First-principles data

PBE+U run on Sr2CoZn2F10 in C2/m finished: lattice constant a = 18.44 Å, lattice constant b = 6.050 Å, lattice constant c = 7.640 Å, β of the conventional cell = 110.2 °
r²SCAN run on cubic RbCdF₃ finished: lattice constant a = 4.415 Å, density = 4.917 g/cm³, mean distance to the nearest neighbour = 2.391 Å [experiment: a = 4.399 Å (cubic perovskite), density 4.971 g/cm³ (perovskite (cubic), 298 K, X-ray)]
GGA-PBEsol run on In₂Al₄NSb₅ in P3m1, no. 156, at 6 GPa finished: lattice constant a = 4.094 Å, lattice constant c = 20.71 Å, density = 5.305 g/cm³, mean distance to the nearest neighbour = 2.448 Å, shortest distance from Al to its first shell of neighbours = 1.835 Å, longest distance from Al to its first shell of neighbours = 2.607 Å
GGA-PBE run on MnFeCoNi in P2/m, no. 10, -2.25% biaxial strain in the (001) plane finished: lattice constant a = 4.262 Å, lattice constant b = 2.417 Å, lattice constant c = 4.380 Å, density = 8.924 g/cm³, mean distance to the nearest neighbour = 2.417 Å, shortest distance from Mn to its first shell of neighbours = 2.417 Å
GGA-PBEsol run on ZnSiO3 in Ibam finished: lattice constant a = 9.373 Å, lattice constant b = 10.92 Å, lattice constant c = 5.497 Å, density = 3.341 g/cm³, mean distance to the nearest neighbour = 1.691 Å, shortest distance from O to its first shell of neighbours = 1.628 Å [experiment: ZnSiO3 (amorphous): density 3.86 g/cm³ (glass)]
GGA-PBE run on In₄GaP₂As₃ in R3m, no. 160 finished: lattice constant a = 4.249 Å, lattice constant c = 52.11 Å, density = 4.988 g/cm³, mean distance to the nearest neighbour = 2.561 Å
GGA-PBE run on MgMnTi2O6 in R3 finished: lattice constant a = 5.127 Å, lattice constant c = 14.13 Å, density = 4.197 g/cm³, mean distance to the nearest neighbour = 1.926 Å
r²SCAN run on Ta₂O₅ in Cmmm, no. 65, -0.8% uniaxial strain along [100] finished: lattice constant a = 3.815 Å, lattice constant b = 13.11 Å, lattice constant c = 3.866 Å, density = 7.589 g/cm³, mean distance to the nearest neighbour = 1.934 Å, shortest distance from O to its first shell of neighbours = 1.903 Å [experiment: unstrained Ta2O5 (phase not stated): density 8.2 g/cm³ (printed as specific gravity)]